Calculated properties

compound & space group & case & functional & result \\
\hline
Cs5F4Cl & No. 12 & applied [100]–[010] shear of +3.38% & DFT (PBEsol) & energy difference ΔE with respect to the unstrained lattice 1.391 meV per atom; stress in shear 0.454 GPa \\
YIr2GeP & I4mm & - & r2SCAN meta-GGA & density of states within about 0.2 eV of the Fermi energy 0.332 states/eV per atom; directionally averaged bare plasma frequency 4.262 eV; Drude ħω_p (ab-plane component) 3.625 eV; intraband plasma frequency ω_p (E ∥ c) 5.310 eV; ρ × λ (directional average) 16.94 10⁻¹⁶ Ω m²; ρ_0λ within the basal plane 20.78 10⁻¹⁶ Ω m² \\